crystal	functional	remark	V_W migration barrier along [1-10] [eV]	V_W migration barrier along [11-4] [eV]
W self-diffusion along the Σ9 (221)[1-10] symmetric tilt grain boundary in bcc W	PBEsol	the same calculation in r2SCAN missed its lab check	0.81	1.91